Calculated properties

Compound	Theory	Remark	Heat of reaction ΔH at 298 K [kJ mol⁻¹]
gas-phase formation of WH2(O)Cl2 and BH2Cl from WH(O)Cl3 and BH3 via ligand exchange	PW6B95-D3(BJ)//ωB97X-D3(BJ)	not checked against measurements	-26.6
gas-phase formation of HfH3I and BH2I from HfH2I2 and BH3 via ligand exchange	PBE0-D3(BJ)//ωB97X-D3(BJ)	not checked against measurements	125.4